Computed values

Calculations on the scandium aluminum nitride Sc2AlN3 in Cmcm with PET-OMat-S (machine-learned potential) yield a mean atomic volume of 10.6 Å³ per atom.
With BLYP, we obtain for AuB in I4/mmm a mean atomic volume of 15.5 Å³ per atom.
With SOGGA, we obtain for the La-Ce-Ir-Ga compound LaCeIr2Ga6 in Amm2 (under biaxial strain of -1% in the (001) plane) a mean atomic volume of 18.6 Å³ per atom.
Calculations on the gallium scandium aluminum nitride GaScAl2N4 in Cm with DFT-PBEsol yield a mean atomic volume of 9.3 Å³ per atom.
Calculations on the Zr-Al compound ZrAl2 in P6/mmm (-1.5% strain applied along the [1-100] axis) with vdW-DF3-opt2 yield a mean atomic volume of 17.7 Å³ per atom.
With PET-OMat-S (machine-learned potential), we obtain for the La-Cu-Zn compound La2Cu2Zn in Immm a mean atomic volume of 22.0 Å³ per atom.
Calculations on the magnesium indium selenide MgIn2Se4 in I-42m (under biaxial strain of -0.8% in the (110) plane) with HISS yield a mean atomic volume of 28.0 Å³ per atom.
Calculations on Ba2CaPbTe4 in P2/m with r2SCAN+rVV10 yield a mean atomic volume of 38.0 Å³ per atom.